First-principles data

Formula; Symmetry; Method; Calculated minimum direct band gap [eV]
rubidium lutetium fluoride RbLuF4; Cmcm, No. 63; hybrid DFT (HSE06); 8.24